DFT results

Crystal & Space group & Case & Method & Remark & Total energy minus that of the R-3m configuration in which 0% of pairs are unlike [meV atom⁻¹] \\
\hline
rhombohedral Bi$_2$Sb$_2$Se$_3$Te$_3$ & R3m & R3m-ordered, unlike-pair fraction 0% & rev-vdW-DF2 & - & 4.489 \\
Zr2WTi2C5 & R3m & R3m order with 25% unlike pairs & HSE06 hybrid DFT & doubtful: it includes the strain energy of another functional's geometry & 7.603 \\